Task: estimate the ωB97M-V//ωB97X-D3(BJ) result for the reaction SiHCl2Br⁺(g) → SiHCl2⁺(g) + Br(g) (remark: not checked against measurements).
Answer: dissociation energy at 0 K 0.92 eV

Q: What does transition-state theory with Eckart tunneling on ωB97M-V//ωB97X-D3(BJ) give for the oxidative addition reaction Rh(CH2CHCH2)(CO) + NH3 → RhH(CH2CHCH2)(NH2)(CO) in the gas phase (remark: this method missed its lab check on rates; may be far slower at low pressure; the pair may be trapped as a complex)?
A: The log10 of the fraction of collisions leading to reaction at 100 °C (high-pressure limit) is -9.4, the log10 of the fraction of collisions leading to reaction at 200 °C (high-pressure limit) is -8.4, the log10 of the fraction of collisions leading to reaction at 300 °C (high-pressure limit) is -7.7 and the log10 of the fraction of collisions leading to reaction at 400 °C (high-pressure limit) is -7.2.

Task: estimate the HSE result for a vacancy of Al in θ-Al2O3 (C2/m) (charge -2, spin 1/2, on the Al site with 4 O at a mean 1.77 Å, about Cs symmetry, nucleus: O with 4 Al at 1.80 to 2.07 Å, 2.62 Å from the atom with the most spin, mean of 2 alike).
Answer: integrated p spin density inside the atomic PAW sphere 0.027 electrons

Task: estimate the transition-state theory on rev-vdW-DF2//r2SCAN+rVV10 (no better than guessing on published processes) result for the initial uptake of tricarbonyl(trimethylenemethane)ruthenium after the inhibitor (dimethylamino)trimethylsilane (100 Pa; a layer with a one-molecule gap in each cell wherever it stays) on bare Ru(0001) versus amorphous Si2N2O with 1.7 NH2, 3.4 OH and 3.4 NH per nm² (precursor at 10 Pa) (remark: this method missed its lab check on sticking probabilities; first steps on ideal surfaces, not a film's selectivity; one patch of a glass that a learned potential made; the slab has a lower form; this approach missed its lab check on selectivity; uptake on Ru(0001) may be too high; uptake on Si2N2O may be too low).
Answer: log10 of the uptake rate ratio of Ru(0001) to Si2N2O at 150 °C 21.7, log10 of the uptake rate ratio of Ru(0001) to Si2N2O at 250 °C 18.3 and log10 of the uptake rate ratio of Ru(0001) to Si2N2O at 350 °C 15.9

Task: estimate the harmonic transition-state theory on rev-vdW-DF2 result for Al(CH3)F2(a) → Al(CH3)F(a) + F(a) on NiAl(110)-Al/Ni (remark: this method missed its lab check on barriers).
Answer: log10 k_fwd (s⁻¹) at 200 °C 5.8, log10 k_fwd (s⁻¹) at 300 °C 7.1, log10 k_fwd (s⁻¹) at 400 °C 8.0, log10 of the reverse reaction rate per site in s⁻¹ at unit coverages and 300 °C 12.2 and log10 of the reactive sticking coefficient at 300 °C 0.0

Q: What does r²SCAN give for a titanium-on-gallium substitution (Ti_{Ga}) in beta-Ga2O3 (C2/m, monoclinic) (lowest-energy structure taken separately for each charge) (remark: not checked against measurements)?
A: The trap level E_t − E_v (0/+) is 2.98 eV, the rate of change with pressure of E_T − E_V for the (+1/0) level is 15 meV/GPa and the pressure dependence of the (+1/0) level depth below E_C, d(E_C − E_T)/dP is 30 meV/GPa.

Task: estimate the LAK ΔSCF on r2SCAN geometries result for an In atom (with a share of the trapped electrons; neighbours O at 2.10, 2.12 and 2.15 Å; nearest metal Ga at 2.60 Å; 4.62 Å from the defect) at interstitial H (charge -1; as a hydroxyl; nearest metals Ga at 2.5 Å, In at 2.6 Å, In at 2.8 Å, In at 2.8 Å and In at 3.1 Å) in InGaZnO4 (amorphous, low density, 5.24 g/cm³) (remark: not checked against measurements; a learned potential made the glass; metals trap two of the electrons, and in HSE06 such forms are almost never as stable as charge +1; without the cell's charged background, about 0.2 eV higher per unit of positive charge).
Answer: ΔBE(In 3d) relative to the In mean in the defect-free film -0.14 eV

Task: estimate the RPBE result for Ta substituting for Al at the Σ5 (210)[001] symmetric tilt grain boundary in L1_2-Al3Sc (solute concentration at the boundary of 1 atom/1.12 nm²) (remark: not checked against measurements).
Answer: impurity segregation energy at the most favourable site with respect to a substitutional lattice site in bulk Al3Sc (negative = exothermic) -0.65 eV

Q: What does HSE06 on r2SCAN geometries give for a Zn atom (neighbours O at 1.88, 1.95 and 1.96 Å; H at 1.73 Å; nearest metal Zn at 2.89 Å; 1.73 Å from the defect) at an O vacancy holding one H (charge 0; as H on metal; the missing O was bonded to 3 In; nearest metals In at 1.9 Å, In at 2.1 Å, In at 2.5 Å, Zn at 2.6 Å and In at 3.6 Å) in amorphous mixed oxide of indium, gallium and zinc in the atomic proportions 3:1:1 (remark: not checked against measurements; a learned potential made the glass; the isotropic part lacks core polarization; this form is never the stable one in HSE06)?
A: The isotropic value of the ⁶⁷Zn hyperfine A tensor is 8.8 MHz, the smallest-magnitude ⁶⁷Zn A-tensor principal component is 6.8 MHz, the principal value of A(⁶⁷Zn) with the second-largest magnitude is 7.9 MHz and the principal ⁶⁷Zn HFCC (largest in magnitude) is 11.8 MHz.

Task: estimate the RPBE//rev-vdW-DF2 result for the dissociation of adsorbed MoF5 into adsorbed MoF4 and F on Mo(321) (remark: it probably has a faster way to split).
Answer: E_a from the adsorbed reactant 0.02 eV and transition-state energy referenced to the vapour-phase reactant -3.23 eV

Q: What does r²SCAN give for a Ga atom (bonded to 4 O; 3.94 Å from the defect) at an O vacancy (charge +2; the missing O was bonded to 1 Ga and 3 Zn; nearest metals Zn at 1.9 Å, Zn at 2.4 Å, Ga at 2.8 Å, Zn at 3.0 Å and Zn at 3.1 Å) in amorphous mixed oxide of indium, gallium and zinc in the atomic proportions 1:3:6 (remark: not checked against measurements; a learned potential made the glass; without the cell's charged background, about 0.2 eV higher per unit of positive charge; with the core hole its sign may differ)?
A: The initial-state ΔBE(Ga 1s) vs. the Ga mean in the defect-free film is 0.55 eV and the Ga 1s binding energy shift in the initial-state approximation, relative to the same atom without the defect is 0.18 eV.

Task: estimate the HSE06 on r2SCAN geometries result for an additional lithium atom in the amorphous CaMgSi2O6 matrix (E_F at midgap) (remark: not checked against measurements; a learned potential made the glass).
Answer: preferred charge state 1 e